First-principles data

Calculations on the Ag-O pair (Ag on Mo's site and interstitial O) in Mo in Im-3m (108-site supercell) with PBEsol on rescaled r2SCAN geometries (remark: not checked against measurements; the interaction reaches far, so further shells and periodic images may matter; only an order of magnitude, with no vibrational entropy) yield a common logarithm of the equilibrium pair formation constant at 100 °C (pairs over the product of unbound solutes, each normalised per host atom, at infinite dilution) of 8.6 and a common logarithm of the equilibrium pair formation constant at 400 °C (pairs over the product of unbound solutes, each normalised per host atom, at infinite dilution) of 5.0.
With RPBE on rescaled r2SCAN geometries, we obtain for interstitial N paired with Al substituting for Ru in Ru in P63/mmc (periodic simulation cell of 96 sites) (remark: not checked against measurements; the interaction reaches far, so further shells and periodic images may matter; only an order of magnitude, with no vibrational entropy) a common logarithm of the equilibrium pair formation constant at 100 °C (pairs over the product of unbound solutes, each normalised per host atom, at infinite dilution) of 5.5 and a common logarithm of the equilibrium pair formation constant at 400 °C (pairs over the product of unbound solutes, each normalised per host atom, at infinite dilution) of 3.4.
Calculations on the Co_Cu–Ti_Cu defect pair in Cu in Fm-3m (periodic simulation cell of 108 sites) with RPBE on rescaled r2SCAN geometries (remark: not checked against measurements; the functionals find different magnetic states; only an order of magnitude, with no vibrational entropy) yield a common logarithm of the equilibrium pair formation constant at 100 °C (pairs over the product of unbound solutes, each normalised per host atom, at infinite dilution) of 6.3 and a common logarithm of the equilibrium pair formation constant at 400 °C (pairs over the product of unbound solutes, each normalised per host atom, at infinite dilution) of 4.0.
With r²SCAN, we obtain for the C-F pair (interstitial C and interstitial F) in CuAl2 in I4/mcm (θ phase structure, 96-site supercell) (remark: not checked against measurements; the interaction reaches far, so further shells and periodic images may matter; only an order of magnitude, with no vibrational entropy) a common logarithm of the equilibrium pair formation constant at 100 °C (pairs over the product of unbound solutes, each normalised per host atom, at infinite dilution) of 4.7 and a common logarithm of the equilibrium pair formation constant at 400 °C (pairs over the product of unbound solutes, each normalised per host atom, at infinite dilution) of 3.1.
With RPBE on rescaled r2SCAN geometries, we obtain for interstitial O paired with Ta substituting for Nb in Nb in Im-3m (periodic simulation cell of 108 sites) (remark: not checked against measurements; only an order of magnitude, with no vibrational entropy) a common logarithm of the equilibrium pair formation constant at 100 °C (pairs over the product of unbound solutes, each normalised per host atom, at infinite dilution) of 1.0 and a common logarithm of the equilibrium pair formation constant at 400 °C (pairs over the product of unbound solutes, each normalised per host atom, at infinite dilution) of 0.7.
Calculations on Al on one Ir site paired with F displaced from the center of a second, vacant Ir site in Ir in Fm-3m (periodic simulation cell of 108 sites) with PBEsol on rescaled r2SCAN geometries (remark: not checked against measurements; may include binding to the vacancy beside F; only an order of magnitude, with no vibrational entropy) yield a common logarithm of the equilibrium pair formation constant at 100 °C (pairs over the product of unbound solutes, each normalised per host atom, at infinite dilution) of 12.4 and a common logarithm of the equilibrium pair formation constant at 400 °C (pairs over the product of unbound solutes, each normalised per host atom, at infinite dilution) of 7.1.